First-principles data

Crystal & Space group & System & Functional & Remark & Result \\
\hline
elemental silicon (Si) & - & substitutional Cl impurity (Cl$_{Si}$), lowest-energy configuration for each charge state & HSE06 & - & P$_{min}$ (q = 0), lowest principal value of the elastic dipole tensor P$_{ij}$ (P > 0 for expansion) 5.8 eV; P$_{2}$ (q = 0), elastic dipole tensor eigenvalue with P$_{1}$ ≤ P$_{2}$ ≤ P$_{3}$ (positive for expansion) 6.4 eV; elastic dipole tensor, max. principal value (q = 0, > 0 for expansion) 10.3 eV \\
3C-carborundum & No. 216 & B-on-C substitution (B$_{C}$), lowest-energy configuration for each charge state & DD-r2SCAN & the spin is unsure; not checked against measurements & algebraically smallest eigenvalue of P$_{ij}$, the elastic dipole tensor, in the +1 charge state with E$_{F}$ at the valence-band edge (positive if the crystal expands) 3.9 eV; middle of the three eigenvalues of the elastic dipole P, charge state q = +1, Fermi level pinned at the VBM, P > 0 for expansion 3.9 eV; maximum principal elastic dipole, charge +1, E$_{F}$ − E$_{VBM}$ = 0 (positive for expansion) 12.9 eV \\
wurtzite AlN & P63mc & C on N's site next to Si on Al's site, in its lowest form at each charge & HSE06 & not checked against measurements & P$_{min}$ (q = 0), lowest principal value of the elastic dipole tensor P$_{ij}$ (P > 0 for expansion) -0.4 eV; P$_{2}$ (q = 0), elastic dipole tensor eigenvalue with P$_{1}$ ≤ P$_{2}$ ≤ P$_{3}$ (positive for expansion) 0.0 eV; elastic dipole tensor, max. principal value (q = 0, > 0 for expansion) 0.9 eV \\
monoclinic HfO2 & P21/c & Os on Hf's site, in its lowest form at each charge & HSE06 & the supercell may bias an open shell's anisotropy; not checked against measurements & algebraically smallest eigenvalue of P$_{ij}$, the elastic dipole tensor, in the -1 charge state with E$_{F}$ at the valence-band edge (positive if the crystal expands) -5.2 eV; middle of the three eigenvalues of the elastic dipole P, charge state q = -1, Fermi level pinned at the VBM, P > 0 for expansion -0.2 eV; maximum principal elastic dipole, charge -1, E$_{F}$ − E$_{VBM}$ = 0 (positive for expansion) 4.4 eV \\
beta-Si3N4 & P63/m & P on Si's site next to a vacancy of N, in its lowest form at each charge & r2SCAN & the supercell may bias an open shell's anisotropy; not checked against measurements & algebraically smallest eigenvalue of P$_{ij}$, the elastic dipole tensor, in the -3 charge state with E$_{F}$ at the valence-band edge (positive if the crystal expands) 7.4 eV; middle of the three eigenvalues of the elastic dipole P, charge state q = -3, Fermi level pinned at the VBM, P > 0 for expansion 10.9 eV; maximum principal elastic dipole, charge -3, E$_{F}$ − E$_{VBM}$ = 0 (positive for expansion) 26.2 eV \\
HfZrO4 & Pc & Pt on Hf's site, an ordered alloy, in its lowest form at each charge & r2SCAN & not checked against measurements & P$_{min}$ (q = 0), lowest principal value of the elastic dipole tensor P$_{ij}$ (P > 0 for expansion) -2.8 eV; P$_{2}$ (q = 0), elastic dipole tensor eigenvalue with P$_{1}$ ≤ P$_{2}$ ≤ P$_{3}$ (positive for expansion) 1.9 eV; elastic dipole tensor, max. principal value (q = 0, > 0 for expansion) 8.5 eV \\
cubic diindium trioxide & - & interstitial H complexed with interstitial F (H$_{i}$–F$_{i}$), lowest-energy configuration for each charge state & HSEsol & not checked against measurements & P$_{min}$ (q = 0), lowest principal value of the elastic dipole tensor P$_{ij}$ (P > 0 for expansion) 6.0 eV; P$_{2}$ (q = 0), elastic dipole tensor eigenvalue with P$_{1}$ ≤ P$_{2}$ ≤ P$_{3}$ (positive for expansion) 11.5 eV; elastic dipole tensor, max. principal value (q = 0, > 0 for expansion) 14.6 eV \\
θ-aluminum(III) oxide & - & oxygen divacancy (V$_{O}$–V$_{O}$), lowest-energy configuration for each charge state & HSE06 & the supercell may bias an open shell's anisotropy; not checked against measurements & algebraically smallest eigenvalue of P$_{ij}$, the elastic dipole tensor, in the -1 charge state with E$_{F}$ at the valence-band edge (positive if the crystal expands) -6.5 eV; middle of the three eigenvalues of the elastic dipole P, charge state q = -1, Fermi level pinned at the VBM, P > 0 for expansion -1.6 eV; maximum principal elastic dipole, charge -1, E$_{F}$ − E$_{VBM}$ = 0 (positive for expansion) 2.2 eV \\
beta-gallium sesquioxide & - & Sb-on-Ga substitution (Sb$_{Ga}$), lowest-energy configuration for each charge state & r2SCAN & not checked against measurements & P$_{min}$ (q = 0), lowest principal value of the elastic dipole tensor P$_{ij}$ (P > 0 for expansion) 15.3 eV; P$_{2}$ (q = 0), elastic dipole tensor eigenvalue with P$_{1}$ ≤ P$_{2}$ ≤ P$_{3}$ (positive for expansion) 16.8 eV; elastic dipole tensor, max. principal value (q = 0, > 0 for expansion) 19.4 eV \\
monoclinic zirconium(IV) oxide & No. 14 & interstitial H (H$_{i}$), at the lowest point of the migration energy curve & HSE06 & a rival form or path lies close; not checked against measurements & algebraically smallest eigenvalue of P$_{ij}$, the elastic dipole tensor, in the +1 charge state with E$_{F}$ at the valence-band edge (positive if the crystal expands) -1.4 eV; middle of the three eigenvalues of the elastic dipole P, charge state q = +1, Fermi level pinned at the VBM, P > 0 for expansion 1.7 eV; maximum principal elastic dipole, charge +1, E$_{F}$ − E$_{VBM}$ = 0 (positive for expansion) 5.4 eV \\
gallium mononitride (GaN) & - & interstitial F complexed with a Si-on-Ga substitution (F$_{i}$–Si$_{Ga}$), lowest-energy configuration for each charge state & DD-r2SCAN & not checked against measurements & P$_{min}$ (q = 0), lowest principal value of the elastic dipole tensor P$_{ij}$ (P > 0 for expansion) 1.6 eV; P$_{2}$ (q = 0), elastic dipole tensor eigenvalue with P$_{1}$ ≤ P$_{2}$ ≤ P$_{3}$ (positive for expansion) 3.2 eV; elastic dipole tensor, max. principal value (q = 0, > 0 for expansion) 3.6 eV \\
monoclinic indium gallium zinc oxide (InGaZnO$_{4}$) & No. 10 & Zn vacancy complexed with a N-on-O substitution (V$_{Zn}$–N$_{O}$), ordered cation distribution, stable (not metastable) configuration for each charge state & DD-r2SCAN & the supercell may bias an open shell's anisotropy; not checked against measurements & algebraically smallest eigenvalue of P$_{ij}$, the elastic dipole tensor, in the -2 charge state with E$_{F}$ at the valence-band edge (positive if the crystal expands) -3.2 eV; middle of the three eigenvalues of the elastic dipole P, charge state q = -2, Fermi level pinned at the VBM, P > 0 for expansion 5.5 eV; maximum principal elastic dipole, charge -2, E$_{F}$ − E$_{VBM}$ = 0 (positive for expansion) 7.8 eV \\
BN & F-43m & C on B's site next to a vacancy of N, in its lowest form at each charge & HSE06 & not checked against measurements & algebraically smallest eigenvalue of P$_{ij}$, the elastic dipole tensor, in the +1 charge state with E$_{F}$ at the valence-band edge (positive if the crystal expands) -10.2 eV; middle of the three eigenvalues of the elastic dipole P, charge state q = +1, Fermi level pinned at the VBM, P > 0 for expansion -10.2 eV; maximum principal elastic dipole, charge +1, E$_{F}$ − E$_{VBM}$ = 0 (positive for expansion) 7.8 eV \\
diamond-cubic Ge & Fd-3m & interstitial C, in its lowest form at each charge & r2SCAN & the spin is unsure & P$_{min}$ (q = 0), lowest principal value of the elastic dipole tensor P$_{ij}$ (P > 0 for expansion) -2.3 eV; P$_{2}$ (q = 0), elastic dipole tensor eigenvalue with P$_{1}$ ≤ P$_{2}$ ≤ P$_{3}$ (positive for expansion) 5.6 eV; elastic dipole tensor, max. principal value (q = 0, > 0 for expansion) 15.1 eV \\
α-quartz silicon(IV) oxide & No. 154 & interstitial Li (Li$_{i}$), lowest-energy configuration for each charge state & HSE06 & not checked against measurements & algebraically smallest eigenvalue of P$_{ij}$, the elastic dipole tensor, in the +1 charge state with E$_{F}$ at the valence-band edge (positive if the crystal expands) -0.5 eV; middle of the three eigenvalues of the elastic dipole P, charge state q = +1, Fermi level pinned at the VBM, P > 0 for expansion 0.8 eV; maximum principal elastic dipole, charge +1, E$_{F}$ − E$_{VBM}$ = 0 (positive for expansion) 2.0 eV \\
MgO & Fm-3m & interstitial O, in its lowest form at each charge & HSE06 & not checked against measurements & P$_{min}$ (q = 0), lowest principal value of the elastic dipole tensor P$_{ij}$ (P > 0 for expansion) 10.8 eV; P$_{2}$ (q = 0), elastic dipole tensor eigenvalue with P$_{1}$ ≤ P$_{2}$ ≤ P$_{3}$ (positive for expansion) 10.8 eV; elastic dipole tensor, max. principal value (q = 0, > 0 for expansion) 21.3 eV \\
wurtzite ZnO & P63mc & vacancy of Zn, in its lowest form at each charge & DD-r2SCAN & not checked against measurements & P$_{min}$ (q = 0), lowest principal value of the elastic dipole tensor P$_{ij}$ (P > 0 for expansion) 3.8 eV; P$_{2}$ (q = 0), elastic dipole tensor eigenvalue with P$_{1}$ ≤ P$_{2}$ ≤ P$_{3}$ (positive for expansion) 4.6 eV; elastic dipole tensor, max. principal value (q = 0, > 0 for expansion) 4.8 eV \\
diamond (carbon) & - & interstitial Cl (Cl$_{i}$), at the lowest point of the migration energy curve & r2SCAN & this method missed its lab check & algebraically smallest eigenvalue of P$_{ij}$, the elastic dipole tensor, in the -1 charge state with E$_{F}$ at the valence-band edge (positive if the crystal expands) 17.6 eV; middle of the three eigenvalues of the elastic dipole P, charge state q = -1, Fermi level pinned at the VBM, P > 0 for expansion 70.8 eV; maximum principal elastic dipole, charge -1, E$_{F}$ − E$_{VBM}$ = 0 (positive for expansion) 71.0 eV \\